Simulation summary

formula & symmetry & system & functional & remark & result \\
\hline
wurtzite AlN & P6₃mc, No. 186 & complex of Hf replacing Al and an interstitial H atom (Hf(Al)–Hᵢ), charge +1, spin 1/2, about Cs symmetry, nucleus: N with 3 Al at 1.90 to 1.92 Å and 1 Hf at 2.06 Å, 2.19 Å from the atom with the most spin & r2SCAN on HSE06 geometries & this charge is never the stable one & e²Qq/h (¹⁴N) -0.76 MHz; net spin within the atom's Voronoi cell 0.052 electrons \\
amorphous AlOF & - & ligand transfer F* + HCOOH → HCOO* + HF, which hands HCOO to a top Al atom (originally bonded to 4 F and 2 O), 1.39 nm² cell & rev-vdW-DF2//r2SCAN+rVV10 & r2SCAN+rVV10 missed its lab check on barriers; a higher saddle may lie on the way; one site of one small amorphous model; other bonds change too; the barrier may be largely the molecule's release from another site; the product has a lower form; the starting site has a lower form & overall barrier height with desorption, max(Ej − Ei) for state j after state i 3.16 eV \\